When the (001) surface of AgReO4 (I41/a) (8.5 Å film) is calculated with BLYP, the ionization potential is 7.00 eV.